According to HSE06 hybrid DFT, SnCu₂BeSe₄ in Fmm2 (remark: doubtful: it includes the strain energy of another functional's geometry) has an energy relative to the I-4 order of 16.81 meV/atom.